Simulation summary

r2SCAN + SOC run on Mg(HSeO3)2 (space group P21/c), holes (remark: The holes are so heavy that they may hop rather than move in bands, which the calculation assumes) finished: Seebeck coefficient at 600 K and a carrier concentration of 1e+18 cm⁻³ = 812 μV K⁻¹, Seebeck coefficient at 600 K and a carrier concentration of 1e+19 cm⁻³ = 614 μV K⁻¹, Seebeck coefficient at 600 K and a carrier concentration of 1e+20 cm⁻³ = 415 μV K⁻¹, Seebeck coefficient at 600 K and a carrier concentration of 1e+21 cm⁻³ = 213 μV K⁻¹
HSE06 + SOC run on rhombohedral Li16Ta2ON8 (space group R-3), conduction electrons finished: Seebeck coefficient at 600 K and a carrier concentration of 1e+18 cm⁻³ = -640 μV K⁻¹, Seebeck coefficient at 600 K and a carrier concentration of 1e+19 cm⁻³ = -442 μV K⁻¹, Seebeck coefficient at 600 K and a carrier concentration of 1e+20 cm⁻³ = -248 μV K⁻¹, Seebeck coefficient at 600 K and a carrier concentration of 1e+21 cm⁻³ = -83 μV K⁻¹